compound, space group, system, method, result
CsCuSe4, P212121, "Va_Se^{×} (next to 1 Cu and 1 Se), 48-atom cell, from the pure elements", MACE-MPA-0 (machine-learned potential), ΔEf 0.64 eV
KSmF4(001) surface, Pnma, 15.3 Å film, HSE06, maximum local spin moment 4.881 Bohr magnetons